Simulation summary

Formula & Space group & Case & Method & Remark & Result \\
\hline
monoclinic Ni$_{3}$In$_{2}$Bi$_{2}$ & C2/m & (010) in-plane biaxial strain of +2.4% & MACE-MPA-0 (machine-learned potential) & - & elastic strain energy 4.822 meV atom⁻¹; average of the two in-plane principal stresses (tension taken as positive) 1.494 GPa \\
tetragonal SnHfO$_{4}$ & P$\bar{4}$2$_{1}$m & uniaxial strain ε = -1.5% along [110] & SevenNet-0 (machine-learned potential) & - & elastic strain energy 2.875 meV atom⁻¹; axial stress under uniaxial loading (tensile positive) -4.886 GPa \\
tetragonal TlScF$_{4}$ & P4/mmm & uniaxial strain ε = +1% along [001] & PET-MAD-S 1.6 (machine-learned potential) & - & elastic strain energy 0.416 meV atom⁻¹; axial stress under uniaxial loading (tensile positive) 0.735 GPa \\
rhombohedral Al$_{3}$B$_{2}$P$_{2}$As$_{3}$ & R3m & (11$\bar{2}$0) in-plane biaxial strain of -3% & MACE-MPA-0 (machine-learned potential) & - & elastic strain energy 16.62 meV atom⁻¹; average of the two in-plane principal stresses (tension taken as positive) -4.787 GPa \\
rhombohedral Hf$_{2}$Zr$_{2}$WC$_{5}$ & R$\bar{3}$m & (0001) in-plane biaxial strain of +0.5% & PET-OMAD-S (machine-learned potential) & - & elastic strain energy 0.905 meV atom⁻¹; average of the two in-plane principal stresses (tension taken as positive) 2.413 GPa \\
2H-SiGe & - & uniaxial strain ε = -1.2% along [0001] & PBE & - & elastic strain energy 1.732 meV atom⁻¹; axial stress under uniaxial loading (tensile positive) -2.118 GPa \\
tetragonal Sr$_{2}$TiNbO$_{6}$ & P4/mmm & (001) in-plane biaxial strain of -3% & PBE & - & elastic strain energy 30.36 meV atom⁻¹; average of the two in-plane principal stresses (tension taken as positive) -13.13 GPa \\
orthorhombic Fe$_{2}$Ru$_{3}$Ni$_{3}$ & Pmmm & uniaxial strain ε = +2.4% along [010] & PET-OMat-S (machine-learned potential) & - & elastic strain energy 3.510 meV atom⁻¹; axial stress under uniaxial loading (tensile positive) 3.981 GPa \\
tetragonal SnSi$_{4}$C$_{5}$ & I$\bar{4}$m2 & shear strain of +2.25% between the [110] and [001] directions & MACE-MPA-0+D3(BJ) (machine-learned potential) & - & elastic strain energy 2.938 meV atom⁻¹; stress in shear 3.700 GPa \\
nevskite (bismuth monoselenide) & - & (0001) in-plane biaxial strain of -1.6% & GFN1-xTB (tight binding) & - & elastic strain energy 3.188 meV atom⁻¹; average of the two in-plane principal stresses (tension taken as positive) -1.189 GPa \\
brownmillerite Sr2In2O5 & Ima2 & +1.6% uniaxial strain along [100], other dimensions held & r2SCAN & - & elastic strain energy 1.705 meV atom⁻¹; axial stress under uniaxial loading (tensile positive) 2.513 GPa \\
rhombohedral Mg$_{3}$Zn$_{2}$O$_{5}$ & R$\bar{3}$m & uniaxial strain ε = +1.5% along [0001] & rigid-ion Morse (force field) & - & elastic strain energy 1.780 meV atom⁻¹; axial stress under uniaxial loading (tensile positive) 4.154 GPa \\
monoclinic indium(II) selenide & - & uniaxial strain ε = +1.5% along [010] & PBE+D3 & - & elastic strain energy 0.894 meV atom⁻¹; axial stress under uniaxial loading (tensile positive) 0.708 GPa \\
monoclinic IrPtSi$_{2}$ & P2$_{1}$/m & (001) in-plane biaxial strain of +1.5% & PET-OMAD-S (machine-learned potential) & - & elastic strain energy 6.678 meV atom⁻¹; average of the two in-plane principal stresses (tension taken as positive) 4.728 GPa \\
orthorhombic GeSiO$_{4}$ & Cmmm & uniaxial strain ε = +2.4% along [001] & PBEsol & - & elastic strain energy 7.211 meV atom⁻¹; axial stress under uniaxial loading (tensile positive) 11.13 GPa \\
tungsten(IV) sulfide & - & nanosheet, +1% in-plane biaxial strain & PBE & - & elastic strain energy 3.026 meV atom⁻¹; average in-plane stress (tensile positive) 1.707 N/m \\
rhombohedral Au$_{5}$Sb & R32 & (0001)-plane biaxial strain: +1.6%, cell clamped out of plane & PBEsol & doubtful & elastic strain energy 7.349 meV atom⁻¹ \\
beta-SnSe & Cmcm & -0.8% biaxial strain in the (010) plane & rev-vdW-DF2 & - & elastic strain energy 1.383 meV atom⁻¹; average of the two in-plane principal stresses (tension taken as positive) -1.010 GPa \\
rhombohedral elemental antimony & - & uniaxial strain ε = +2% along [11$\bar{2}$0] & PBE & - & elastic strain energy 2.221 meV atom⁻¹; axial stress under uniaxial loading (tensile positive) 1.176 GPa \\
zinc-blende CdS & F-43m & -1.5% biaxial strain in the (111) plane & Stillinger-Weber (force field) & - & elastic strain energy 4.962 meV atom⁻¹; average of the two in-plane principal stresses (tension taken as positive) -2.180 GPa \\
B1 zirconium(III) nitride & - & uniaxial strain ε = +3% along [111] & PET-OMat-S (machine-learned potential) & - & elastic strain energy 8.864 meV atom⁻¹; axial stress under uniaxial loading (tensile positive) 8.005 GPa \\
tetragonal HfZrN$_{2}$ & P4/mmm & (100) in-plane biaxial strain of +1% & PET-OMAD-S (machine-learned potential) & - & elastic strain energy 3.447 meV atom⁻¹; average of the two in-plane principal stresses (tension taken as positive) 4.619 GPa \\
trigonal InGa$_{2}$As$_{2}$Sb & P3m1 & (0001) in-plane biaxial strain of +1.5% & MACE-MPA-0 (machine-learned potential) & - & elastic strain energy 4.011 meV atom⁻¹; average of the two in-plane principal stresses (tension taken as positive) 1.513 GPa \\
4H-metallic silver & P6$_{3}$/mmc & uniaxial strain ε = +0.75% along [1$\bar{1}$00] & MACE-MPA-0 (machine-learned potential) & - & elastic strain energy 0.233 meV atom⁻¹; axial stress under uniaxial loading (tensile positive) 0.546 GPa \\
monoclinic TiVO$_{4}$ & P2$_{1}$/c & uniaxial strain ε = -2.4% along [100] & PET-OMat-S (machine-learned potential) & - & elastic strain energy 3.999 meV atom⁻¹; axial stress under uniaxial loading (tensile positive) -5.006 GPa \\
orthorhombic YSc$_{4}$N$_{5}$ & Immm & shear strain of +3% between the [100] and [010] directions & r2SCAN & - & elastic strain energy 5.547 meV atom⁻¹; stress in shear 4.878 GPa \\
orthorhombic HfZrTiN$_{3}$ & Imm2 & (001)-plane biaxial strain: -3%, cell clamped out of plane & PET-OMAD-S (machine-learned potential) & - & elastic strain energy 39.89 meV atom⁻¹; average of the two in-plane principal stresses (tension taken as positive) -21.15 GPa \\
tetragonal SrPbTi$_{2}$O$_{6}$ & I4mm & uniaxial [100] strain of +1.5%, laterally clamped & PBE & - & elastic strain energy 2.172 meV atom⁻¹; axial stress under uniaxial loading (tensile positive) 3.658 GPa \\
LuAl3O6 & R3 & +2.25% biaxial strain in the (11-20) plane & SevenNet-l3i5 (machine-learned potential) & - & elastic strain energy 9.711 meV atom⁻¹; average of the two in-plane principal stresses (tension taken as positive) 6.855 GPa \\
trigonal Ru$_{2}$Ir$_{5}$Co$_{5}$ & P3m1 & (0001) in-plane biaxial strain of -2.25% & r2SCAN & doubtful & elastic strain energy 27.21 meV atom⁻¹; average of the two in-plane principal stresses (tension taken as positive) -15.93 GPa \\
rhombohedral PbCdSeTe & R3m & uniaxial [11$\bar{2}$0] strain of +3%, laterally clamped & PBEsol & - & elastic strain energy 5.784 meV atom⁻¹; axial stress under uniaxial loading (tensile positive) 2.263 GPa \\
monoclinic In$_{4}$Ga$_{2}$P$_{3}$As$_{3}$ & Cm & (001)-plane biaxial strain: +3%, cell clamped out of plane & LDA & - & elastic strain energy 20.77 meV atom⁻¹; average of the two in-plane principal stresses (tension taken as positive) 4.325 GPa \\